Computed values

[RPBE-D3//r²SCAN+rVV10] OH adsorbed on α-cristobalite SiO2(101) with 4.9 Si-CH3 per nm², coverage 0.61 per nm², reacted: its O on 1 Si, CH3 came loose from the slab, and in the surface 1 Si-C bond opened (remark: not checked against measurements; other products may be lower): adsorption energy of the reacted state relative to the gas-phase molecule (negative if exothermic) = -1.88 eV
[RPBE-D3//r²SCAN+rVV10] H2O2 adsorbed on Si(100)-(2×1), with one Cl on each dimer atom, coverage 0.85 per nm², reacted: split into OH2 (unbound) and O (on Si), 1 O-O and 1 O-H bonds opened and 1 O-H bond formed (remark: not checked against measurements; other products may be lower): adsorption energy of the reacted state relative to the gas-phase molecule (negative if exothermic) = -4.85 eV